First-principles data

With LAK on r2SCAN geometries, we obtain for a Ga atom (neighbours O at 1.81, 1.84 and 1.92 Å; nearest metal In at 2.99 Å; 1.82 Å from the defect) with the most spin in its sphere at an O vacancy (charge +1; the missing O was bonded to 2 Ga and 1 Zn; nearest metals Ga at 1.8 Å, Ga at 1.8 Å, Zn at 2.2 Å, Ga at 3.2 Å and In at 3.4 Å) in low-density a-InGaZnO4 (ρ = 5.24 g/cm³) (remark: a learned potential made the glass; this form is never the stable one in HSE06) a s-orbital spin population in the atom's PAW sphere of 0.064 electrons, a l = 1 projected spin population in the atom's PAW augmentation sphere of 0.074 electrons and a d component of the site-projected spin magnetisation (PAW sphere) of 0.014 electrons.